According to r²SCAN, Y4Ru2Pd (space group R-3m) has a ρλ along the worst axis of 27.1 ×10⁻¹⁶ Ω m².